Calculated properties

| Formula | Symmetry | System | Method | Remark | Result |
|---|---|---|---|---|---|
| orthorhombic GaO | Pnnm | - | r2SCAN meta-GGA | - | theoretical density 4.82 g/cm^3; signed distance to the hull of all other phases (positive above) 36 meV per atom; E_coh per atom 4.57 eV/atom |
| Sc3Ti4N8 | I4/mmm | - | r2SCAN meta-GGA | - | volume per atom 11 Å3/atom |
| Mn2SBr2 | I-4m2 | - | r2SCAN+rVV10 | - | E_form -1.1 eV/atom |
| monoclinic CoGeS4 | P2/m | - | r2SCAN+rVV10 | - | theoretical density 4.18 g/cm^3; signed distance to the hull of all other phases (positive above) 137 meV per atom; E_coh per atom 3.87 eV/atom |
| rhombohedral TlRb2CsAt4 (0001) | R-3m | - | r2SCAN+rVV10 | - | surface energy σ 0.2 J/m² |
| Cu3RuO5 | P-1 | - | r2SCAN meta-GGA | - | volume per atom 12 Å3/atom |
| monoclinic V2IrO5 | Pm | - | r2SCAN+U | the magnetic order is undecided | largest local moment 0.88 μB; μ0M 0.30 T; spin polarization ratio at the Fermi energy (absolute value) 6 %; energy change from FM to the most stable non-FM ordering 0.0 meV per magnetic atom |
| rhombohedral Mo3HfO6 | R-3 | - | r2SCAN meta-GGA | - | largest local moment 0.61 μB; μ0M 0.00 T; energy change from FM to the most stable non-FM ordering -46.4 meV per magnetic atom |
| tetragonal Ni2CrV | I-4m2 | - | r2SCAN meta-GGA | - | shear modulus 82 GPa; elastic modulus 214 GPa |
| triclinic V5Li7S12 | P-1 | - | r2SCAN meta-GGA | - | net magnetization 0.3 μB per atom |
| trigonal SnSr2I3 | P-3m1 | - | r2SCAN+rVV10 | - | weight loss as iodine in the first decomposition step 18.8 % |
| orthorhombic Co5SrP3 | Cmcm | double counting: fixed, bands: r2scan, kelvin: 600 | r2SCAN+DMFT at 600 K with a fixed double counting | - | DMFT magnetic-ion character of the band-edge states (lesser of the two edge values, 0 if there is no gap or a broad band defines it) 0.00 % |
| orthorhombic NbAuMnS4 | I222 | - | r2SCAN+rVV10 | - | volume per atom 24 Å3/atom |
| orthorhombic TlKBr4 | P212121 | - | r2SCAN meta-GGA | - | ion-clamped dielectric constant (r²SCAN) 3.92 |
| monoclinic BeCdO2 | P21/c | - | r2SCAN meta-GGA | - | theoretical minimum direct band gap 0.99 eV |
| cubic YGe3N5 | P213 | - | r2SCAN meta-GGA | - | theoretical density 5.61 g/cm^3; signed distance to the hull of all other phases (positive above) 141 meV per atom; E_coh per atom 4.83 eV/atom |